Computed values

When the reaction Ru(cod)(CO)2* → Ru(cod)(CO)* + CO* on Ru(0001) (cod: 1,5-cyclooctadiene) is calculated with r2SCAN+rVV10//rev-vdW-DF2 (remark: the same calculation in rev-vdW-DF2 missed its lab check), the ETS − EIS, with the adsorbed reactant as initial state is 0.54 eV. When the reaction CH3C(O)O* → CH2C(O)O* + H* on Mo(110) is calculated with rev-vdW-DF2 (remark: this method missed its lab check), the ETS − EIS, with the adsorbed reactant as initial state is 0.67 eV.